compound, space group, system, method, AMSET hole mobility along the second-best axis at 600 K [cm2/V·s], polar optical phonon (POP) fraction of intrinsic hole scattering at 600 K [%], polar optical phonon scattering rate of holes in the pure crystal at 600 K [per ps], μ_p from AMSET at 600 K and 10¹⁹ holes/cm³ [cm2/V·s], "σ (p = 10¹⁹ cm⁻³, 600 K, AMSET) [S/cm]", peak thermoelectric power factor (PF) for holes along the most favorable axis calculated with AMSET at 600 K [μW/(cm K²)]
Sr₄BiNTe, P4/nmm, "temperature: 600, carriers: holes, doping: 19", r²SCAN, 7, 99, 332.2, 5, 7, 5.7
Y₂TeSe₂, Immm, "temperature: 600, carriers: holes, doping: 19", r²SCAN, 9, 98, 285.1, 8, 13, 8.4
CaPb₃Te₄, Cmmm, "temperature: 600, carriers: holes, doping: 19", r²SCAN, 41, 98, 154.5, 34, 55, 12.4
orthorhombic ZnSnN2, Pna21, "temperature: 600, carriers: holes, doping: 19", r²SCAN, 8, 90, 111.6, 7, 12, 18.0